KNiSbO4 in Cm | r2SCAN+U | heat of formation: -1.7 eV/atom
scheelite-type silver pertechnetate | DFT-HSE06 | smallest vertical energy difference, up to 5 eV, between the electron band and the next band near the conduction band edge in HSE06: 0.29 eV
La2Pd4Cu3 (001) in C2/m | the study of adsorption in HSE06 (starting from r2SCAN's structures) | hybrid-DFT (HSE06) adsorption energy for *H: -0.62 eV | E_ads of CO (HSE06): -1.032 eV | atomic hydrogen adsorption energy minus CO adsorption energy with the HSE06 hybrid functional: 0.42 eV
SbAsSe3 in P21/c | DFT-r2SCAN | average volume per atom: 30 Å³ per atom
yttrium diselenide in C2/m | DFT-r2SCAN | Wulff shape elongation: 1.23 | degree of flatness of the equilibrium particle shape: 1.09 | percentage area of the main crystallographic form in the equilibrium habit: 52 % | surface energy weighted by Wulff facet area fractions: 0.443 J/m2 | formation energy of a 5-nanometer particle: -1.703 eV/atom | sphericity of the equilibrium crystal shape: 0.84
Mg6Ir in Cmcm | DFT-r2SCAN | surface energy for the energetically favored orientation and termination: 0.85 J/m2 | work function Φ for the most stable facet and termination: 3.59 eV
Ag4CdGe2S7 in Cc | DFT-HSE06 | computed bandgap energy: 1.9 eV
CaNi4O8 in R-3m | DFT-r2SCAN | maximum magnetic moment on an individual atom: 1.66 μB | magnetisation μ0M: 0.00 T | ferromagnetic stabilization energy relative to the lowest competing magnetic order: -5 meV per magnetic atom